DFT results

tetragonal CeAg2P2 (space group No. 129) by MACE-MPA-0 (machine-learned potential) → volume 20 Å³ per atom